We ran rev-vdW-DF2 on the transition state for diffusion of O into the Al/Sc-terminated Al3Sc(111) surface (the most weakly bound atom of an adsorbed layer of 10.3 O atoms/nm² (9 per cell), with the others left on the surface, between its most stable site on the surface and that up to 2.15 Å deep) (remark: the layer reconstructs the surface, and other reconstructions may be lower) and found that its vibrational frequency of O in the fixed host (lower of two modes across the path) is 409 cm⁻¹ and its vibrational frequency of O in the fixed host (higher of two modes across the path) is 512 cm⁻¹.
We ran rev-vdW-DF2 on O at a subsurface interstitial site of Si-terminated tetragonal WSi$_2$(112) (most favorable subsurface site in the 2.15–4.3 Å depth range for the most weakly adsorbed atom at a coverage of 9.7 O atoms per nm² (8 per supercell), the rest left on the surface) (remark: the layer reconstructs the surface, and other reconstructions may be lower) and found that its vibrational frequency of O in the fixed host (lowest of three modes) is 275 cm⁻¹, its vibrational frequency of O in the fixed host (middle of three modes) is 423 cm⁻¹ and its vibrational frequency of O in the fixed host (highest of three modes) is 707 cm⁻¹.